Computed values

Within a mean-field microkinetic model on optB88-vdW//rev-vdW-DF2 (worse than guessing on published processes), the Ir(acac)(CO)2/N2O thermal ALD process for Ir on Ir(111) (doses: 10 Pa for 2 s then 100 Pa for 10 s, with 5 s purges, acac: acetylacetonate) (remark: this model missed its lab check; the model has no sink for the precursor's carbon, so any that stays limits growth; unlimited, CVD-like growth from an endless supply of gas, with solid C favoured; the outcome rests on a by-product's vapour pressure, which is very unsure) is found to have a net growth per cycle (GPC) of Ir at 400 °C of 8.3 atoms/nm².